Calculated properties

r2SCAN predicts that diffusion of the Ni vacancy along the coincidence interface of NiAl(110) with bcc Ta(110) (matched at 2:3 surface cells, rotated by 0°, Ta strained by 0.1% and 0.1%) (remark: this method missed its lab check; an idealized interface) has a migration barrier (along [001]) of 1.44 eV. r2SCAN predicts that InGaZnO4 (R3m) with Si on 25% of the Ga sites (3.1×10²¹ cm⁻³) (crystal with Ga and Zn in separate layers, periodic array of neutral dopants, at the undoped r2SCAN lattice, no spin-orbit coupling) (remark: the same calculation in HSE06 missed its lab check; the Fermi level is uncertain) has a Fermi level above the valence band edge of 3.636 eV and a rise of the absorption edge of 1.892 eV. r²SCAN on r²SCAN+rVV10 geometries predicts that a Cl atom (bonded to 3 Cu of the surface; one of 3 alike) of reacted AsCl3 (split into As (on Cu) and 3 × Cl (on Cu)) on clean (111) surface of copper (coverage 1.14 per nm²) (remark: other products may be lower) has a Bader charge of Cl (ground state) of -0.52 e, a Bader charge of Cl (with the core hole, counting its charge) of -0.01 e, an adsorbate's gain of Bader electrons with the core hole (which overstates the charge transfer) of 0.59 and a range of the initial-state Cl 2p3/2 shifts over the like atoms (highest less lowest) of 0.14 eV. ωB97M-V//ωB97X-D3(BJ) gives gaseous HfCp2Br (name: bromobis(cyclopentadienyl)hafnium) a change in the cation's energy on relaxing from the neutral's geometry of -0.06 eV and a change in the anion's energy on relaxing from the neutral's geometry of -0.12 eV. r²SCAN+rVV10 predicts that one Kr atom in H-containing amorphous SiOCN (11 at.% H, simulated as Si40O40N18C10H14) (at one cell's lowest site, centred 2.87 Å from the nearest atom of the undisturbed glass, closest contact Kr to H 2.88 Å) (remark: not checked against measurements; the glass is a bond-switching model) has a solution energy (from the free gas, negative if bound) of -0.35 eV and a zero-point correction to the solution energy of 0.01 eV. r²SCAN on PBEsol geometries gives anti-site disordering in zirconium trialuminide [I4/mmm] (D023 structure, long-range order parameter 0.74, where 1 is ordered and 0 random) a rough share of the projected density of states at the Fermi level (on Zr) of 74 % and a rough share of the projected density of states at the Fermi level (on Al) of 26 %. binary-encounter-Bethe (BEB) theory on Hartree-Fock orbitals with an ωB97M-V threshold predicts that gaseous SiCl2(OiPr) (name: dichloro(isopropoxo)silicon) (remark: not checked against measurements) has a total electron-impact ionization cross section at 10 eV of 0.208 Å², a total electron-impact ionization cross section at 12 eV of 0.441 Å², a total electron-impact ionization cross section at 15 eV of 1.66 Å², a total electron-impact ionization cross section at 20 eV of 5.52 Å², a total electron-impact ionization cross section at 30 eV of 11.3 Å² and a total electron-impact ionization cross section at 50 eV of 16.4 Å². r²SCAN-D4//ωB97X-D3(BJ) predicts that the gas-phase dissociative ionization e⁻ + GaEtCl → GaEt⁺ + Cl + 2 e⁻ (remark: not checked against measurements) has a thermochemical threshold energy at 0 K of 10.53 eV. transition-state theory on rev-vdW-DF2//r²SCAN+rVV10 predicts that the reaction SiCl4 → SiCl3* + Cl* on bare Si(100), with buckled dimers (p(2×2)) (1.18 nm² cell, gas at 10 Pa) (remark: this method missed its lab check on sticking probabilities; a by-product's leaving isn't counted; a lower path may exist; the path was followed in a higher electronic state; with estimated vibrations) has a log10 of the net rate per site in s⁻¹, ignoring competing reactions (150 °C) of 1.0, a log10 of the net rate per site in s⁻¹, ignoring competing reactions (250 °C) of 1.0, a log10 of the net rate per site in s⁻¹, ignoring competing reactions (350 °C) of 1.0 and a log10 of the net rate per site in s⁻¹, ignoring competing reactions (450 °C) of 1.0. r²SCAN molecular dynamics predicts that one impact of a neutral 50 eV Ar atom on bare W(110) (incident along the normal, on a line that passes 0.87 Å from W at the top and 0.84 Å from W 2.1 Å below the top, slab at 0 K, depths below the host's highest atom, negative above it) (remark: one trajectory, not a mean) has a kinetic energy of the projectile (at 0.8 fs) of 50.02 eV, a kinetic energy of the projectile (at 5 fs) of 49.98 eV, a kinetic energy of the projectile (at 9.2 fs) of 49.75 eV, a kinetic energy of the projectile (at 13.4 fs) of 48.67 eV, a kinetic energy of the projectile (at 17.7 fs) of 41.72 eV and a kinetic energy of the projectile (at 22.9 fs) of 17.08 eV. r²SCAN-D4//ωB97X-D3(BJ) gives dissociative electron attachment to gas-phase TaF5(AsH3) giving TaF4(AsH3)⁻ (a weakly bound complex of fragments) + F (remark: not checked against measurements) a thermochemical threshold energy at 0 K of 4.70 eV. ωB97X-D3(BJ) predicts that gaseous SiBr(OMe)3⁻ (doublet, anion of: bromotrimethoxysilane) (remark: the ion is at best metastable) has a largest O-Si-O angle of 105 degrees. r²SCAN+rVV10 predicts that a surface Co atom (bonded to H and 9 Co; level with the adsorbate-free surface's top heavy atom; one of 4 alike) beside reacted SiH3(NiPr2) (split into C6H15NSi (on Co) and 2 × H (on Co)) on bare Co(0001) (coverage 1.19 per nm²) (remark: other products may be lower) has a bond length Co-H of 1.76 Å, a shortest bond length Co-Co of 2.39 Å and a longest bond length Co-Co of 2.48 Å. r2SCAN gives K at an interstitial site (K_i) in corundum (alumina) (in the lowest form on its migration path) (remark: a rival form or path lies close; not checked against measurements) a relaxation volume (charge +1, Fermi level at the valence band top) of 25.2 Å³ and a relaxation volume (charge +1, Fermi level at the conduction band bottom) of 33.2 Å³. DD-r²SCAN + one-dimensional multiphonon theory with HSE06 coupling gives a substitutional Ni dopant (Ni_C) in carbon [Fd-3m] (net spin 3 μB at charge -1 and 2 μB at charge -2) (remark: the carrier changes its orbital on the way; from an extrapolated curve; other routes probably dominate; such values missed their lab check badly, and real capture can be far faster) a direct multiphonon capture cross-section at 300 K (electron capture at charge -1) of 2.4e-22 cm². G0W0@r²SCAN + r²SCAN relaxation energies gives Ru on Ga's site in zinc-blende GaAs [F-43m] (remark: spin-orbit coupling matters here, and is left out; less sure for a partly filled d or f shell; not converged with the cell's size; not checked against measurements) a transition level above valence band (+1/0) of 0.76 eV. HSE06-D3(BJ)//r²SCAN+rVV10 predicts that the reaction Al(CH3)2* + F* + Al(CH3)3(g) → Al(CH3)3* + AlF(CH3)2(g) at a top Al atom (originally bonded to 5 F) on alpha-AlF3 (01-12), 5-fold coordinated site (1.92 nm² cell) (remark: not checked against measurements; a state may be metastable; includes a rearrangement of the surface) has a reaction energy of the ligand's uptake of 0.76 eV. r²SCAN+rVV10 gives wurtzite Al0.75Sc0.25N in which Be replaces 4.17% of the cations and O replaces 4.17% of the anions (stress-free, one quasi-random Al34Sc12Be2N46O2 cell) a mean Born effective charge of Al (perpendicular to c) of 2.61 e, a mean Born effective charge of Al (along c) of 2.73 e, a mean Born effective charge of Sc (perpendicular to c) of 2.96 e, a mean Born effective charge of Sc (along c) of 3.27 e, a mean Born effective charge of Be (perpendicular to c) of 1.76 e and a mean Born effective charge of Be (along c) of 1.98 e. LDA gives an α-In2Se3-type monolayer of Ga2Se3 at the transition state of uniform reversal with its dipole opposite to the polar form's (the polar form is taken with its fourfold metal below and sixfold above, in an applied vertical field D/ε0, positive upward, atoms held fixed) (remark: not checked against measurements) an energy relative to its polar form at -2 V/nm of 111.05 meV per 5-atom cell, an energy relative to its polar form at -1 V/nm of 101.95 meV per 5-atom cell, an energy relative to its polar form at -0.4 V/nm of 96.47 meV per 5-atom cell, an energy relative to its polar form at 0 V/nm of 92.82 meV per 5-atom cell, an energy relative to its polar form at 0.4 V/nm of 89.16 meV per 5-atom cell and an energy relative to its polar form at 1 V/nm of 83.66 meV per 5-atom cell. ωB97M(2)//PBE0-D3(BJ) predicts that the gas-phase reaction Se(nPr)2 → Se(nPr) + nPr has a bond dissociation enthalpy at 298 K of 275.0 kJ/mol. rev-vdW-DF2 predicts that N/Pt(111) (the most weakly bound atom of an adsorbed layer of 4.2 N atoms/nm² (2 per cell), with the others left on the surface, most stable site) (remark: metastable, as a structure with two adatoms bonded lies lower) has a height of N above the clean surface's top atoms of 1.16 Å, a distance from N to the nearest Pt of 1.95 Å, a distance from N to the nearest other N of the layer of 4.27 Å and a Bader charge of N of -0.53 e. LAK ΔSCF on r²SCAN geometries gives a Ga atom (with a share of the trapped electrons; neighbours O at 1.89, 1.89 and 1.98 Å; nearest metal Zn at 2.38 Å; 2.68 Å from the defect) at interstitial H (charge -1; as a hydroxyl; nearest metals Ga at 2.3 Å, Zn at 2.4 Å, Ga at 2.7 Å, Ga at 2.8 Å and Zn at 2.9 Å) in amorphous GaZnO_x (Ga/Zn = 1/2) (remark: not checked against measurements; a learned potential made the glass; metals trap two of the electrons, and in HSE06 such forms are almost never as stable as charge +1; without the cell's charged background, about 0.2 eV higher per unit of positive charge) a core-level Ga 2p binding-energy shift (relative to its element's mean in the defect-free film) of -0.96 eV. r²SCAN+rVV10 predicts that polar Pca2₁ Hf0.5Zr0.5O2 containing Yb on 12.5% of cation sites together with compensating O-site vacancies on 3.12% of O sites (stress-free, one quasi-random Hf14Zr14Yb4O62 cell) (remark: not checked against measurements) has a mean optical permittivity of 4.73. B2GP-PLYP-D3(BJ)//ωB97X-D3(BJ) predicts that dissociative electron attachment to gas-phase SiHFClI yielding F⁻ and SiHClI (remark: not checked against measurements) has a thermochemical threshold energy at 0 K of 3.05 eV.